| Formula | System | Method | Remark | Bader charge on O in the ground state [e] |
|---|---|---|---|---|
| hydroxyl-terminated hexagonal La$_2$O$_3$(0001) with a surface OH density of 10.0 nm⁻² | surface O atom (bonded to 2 La, and to Zr of the adsorbate; 0.1 Å below the adsorbate-free surface's top heavy atom) beside the adsorbed product of the step O-H* + O-Zr(C5H5)(NMe2)2* → (O)2Zr(C5H5)(NMe2)* + HNMe2 (earlier: ZrCp(NMe2)3 binds at O-H and loses NMe2 as HNMe2), surface concentration Γ = 0.83 nm⁻² | r2SCAN on r2SCAN+rVV10 geometries | one of several forms of this termination; the surface is metastable, as it has a lower form; the product may have lower forms | -1.30 |